## orthorhombic HfZr<sub>2</sub>AlC<sub>4</sub> (space group Pmmm)
DFT-PBEsol results
lowest zone-center optical phonon frequency (negative if imaginary): 136.0 cm-1
dimensionless electron–phonon coupling λ<sub>el</sub>-ph: 0.484
average distance an electron travels between collisions at room temperature: 6.707 nm

## hexagonal GaO (space group P6<sub>3</sub>mc)
DFT-PBEsol results
ΔE<sub>f</sub>: -1.08 eV per atom

## tetragonal Ag<sub>4</sub>Au<sub>2</sub>TaNbS<sub>8</sub> (space group P-4m2), -1% biaxial strain in the (001) plane
DFT-HSE06 results
remark: without LO-TO splitting
maximum zone-center phonon frequency (no LO-TO splitting): 406 cm-1

## monoclinic Lu<sub>4</sub>O<sub>4</sub>HF<sub>3</sub> (space group Pm)
SevenNet-l3i5 (machine-learned potential) results
mean atomic volume: 12.4 Å3/atom

## tetragonal LaYRu<sub>2</sub>Si<sub>2</sub> (space group P4mm)
r2SCAN+SOC results
mean atomic volume: 20.4 Å3/atom

## orthorhombic Hf<sub>2</sub>ZrN (space group Immm)
PET-OMat-S (machine-learned potential) results
lowest zone-center optical phonon frequency (negative if imaginary): 108.4 cm-1

## tetragonal ZrWIr<sub>6</sub> (space group P4/mmm)
DFT-r2SCAN results
electron-phonon resistivity at 300 K: 9.2 μΩ·cm

## AgLiHgSiS4 (space group I-4)
PBEsol+D3(BJ) results
ΔE<sub>f</sub>: -0.73 eV per atom

## monoclinic In<sub>3</sub>BSbPAs<sub>2</sub> (space group Cm)
DFT (LDA) results
density of states N(E) averaged over approximately E<sub>F</sub> ± 0.2 eV: 0.100 states/eV per atom

## tetragonal ScSnTe (space group P4/nmm), +1% biaxial strain in the (001) plane, other dimensions held
DFT (LDA) results
density of states N(E) averaged over approximately E<sub>F</sub> ± 0.2 eV: 0.512 states/eV per atom
E<sub>strain</sub>: 2.641 meV/atom
average in-plane stress (σ<sub>xx</sub> + σ<sub>yy</sub>)/2 (tensile > 0): 1.833 GPa

## tetragonal TiCu<sub>4</sub>Al<sub>3</sub> (space group I4/mmm)
DFT-PBEsol results
elastic tensor component C<sub>33</sub>: 139.1 GPa
elastic tensor component C<sub>44</sub>: 68.30 GPa
VRH Poisson's ratio: 0.351
polycrystalline longitudinal sound velocity: 5.663 km s⁻¹
polycrystalline shear wave velocity: 2.711 km s⁻¹
θ<sub>D</sub> from the mean sound velocity: 384.5 K

## Cs2SI4 (space group I4/mmm)
DFT-HSE06 results
computed band gap E<sub>g</sub>: 2.61 eV

## Cu2CdPbS2Te2 (space group Fmm2), at 2 GPa
DFT (LDA) results
lowest zone-center optical phonon frequency (negative if imaginary): 41.67 cm-1

## orthorhombic In<sub>4</sub>GaP<sub>3</sub>Bi<sub>2</sub> (space group Imm2)
AM05 results
remark: doubtful: it includes the strain energy of another functional's geometry
ΔE<sub>f</sub>: -0.06 eV per atom

## monoclinic Cd<sub>2</sub>Si<sub>2</sub>P<sub>3</sub>Bi (space group C2)
DFT (LDA) results
reciprocal of the direction-averaged inverse hole effective mass: 0.145 m_0

## trigonal In<sub>2</sub>GaAs<sub>2</sub>Sb (space group P-3m1), +1.12% shear strain between [0001] and [1-100]
DFT-HSE06 results
computed band gap E<sub>g</sub>: 0.00 eV

## rhombohedral ScInN (space group R-3m)
HISS results
mean atomic volume: 20.2 Å3/atom

## rhombohedral Pt<sub>6</sub>SnPb<sub>5</sub> (space group R32)
DFT-PBEsol results
lowest zone-center optical phonon frequency (negative if imaginary): 53.04 cm-1

## Li2MgZnH6 (space group R3)
rev-vdW-DF2 results
mean atomic volume: 9.1 Å3/atom

## tetragonal PtS (space group P4<sub>2</sub>/mmc), -2.4% biaxial strain in the (110) plane
DFT-HSE06 results
lowest zone-center optical phonon frequency (negative if imaginary): 112.2 cm-1

## orthorhombic CuSbTe (space group Pnma)
DFT-r2SCAN results
volumetric mass density: 6.088 g/cm3
average nearest-neighbour interatomic distance: 2.557 angstrom
a-axis length: 12.94 angstrom
unit-cell parameter b: 4.335 angstrom
c: 6.087 angstrom
mean Te-site bond distance (CN = 4): 2.632 angstrom

## Ti8Mo2NiPt (space group I4/mmm), +1.5% biaxial strain in the (100) plane
PET-OMAD-S (machine-learned potential) results
lowest zone-center optical phonon frequency (negative if imaginary): -25.16 cm-1

## Nb2Ru6B (space group Fm-3m)
DFT-PBEsol results
ΔE<sub>f</sub>: -0.29 eV per atom

## tetragonal TiCoSb (space group P4/nmm)
DFT-HSE06 results
ΔE<sub>f</sub>: -0.27 eV per atom

## orthorhombic BaTl<sub>2</sub>Te<sub>4</sub> (space group Cccm)
DFT-r2SCAN results
computed band gap E<sub>g</sub>: 0.28 eV

## triclinic Zn<sub>4</sub>SnGe<sub>3</sub>N<sub>8</sub> (space group P1)
DFT-HSE06 results
maximum zone-centre vibrational frequency of the computational cell: 781.5 cm-1
ΔE<sub>mix</sub> vs. Pna21 ZnGeN<sub>2</sub> and Pna21 ZnSnN<sub>2</sub>: 10.99 meV/atom

## cubic Hf<sub>3</sub>TiRh<sub>4</sub>P<sub>4</sub> (space group P-43m)
DFT-r2SCAN results
lowest zone-center optical phonon frequency (negative if imaginary): 110.9 cm-1

## orthorhombic CsAuPbTe<sub>2</sub> (space group Cmme)
DFT-r2SCAN results
reciprocal of the direction-averaged inverse hole effective mass: 0.693 m_0

## CsLaTe2 (space group R3m)
DFT-r2SCAN results
electron band mass: 0.67 m_0

## tetragonal La<sub>3</sub>Hg<sub>2</sub> (space group I4/mmm)
r2SCAN+SOC results
density of states N(E) averaged over approximately E<sub>F</sub> ± 0.2 eV: 1.264 states/eV per atom

## Rh5Ni (space group P4/mmm)
AM05 results
ΔE<sub>f</sub>: 0.02 eV per atom

## tetragonal Cs<sub>2</sub>Na<sub>2</sub>Mg<sub>4</sub>Sb<sub>3</sub>As (space group I4mm)
DFT-HSE06 results
remark: doubtful: it includes the strain energy of another functional's geometry
ΔE<sub>mix</sub> vs. P4mm CsNaMg<sub>2</sub>Sb<sub>2</sub> and P4mm CsNaMg<sub>2</sub>As<sub>2</sub>: 15.85 meV/atom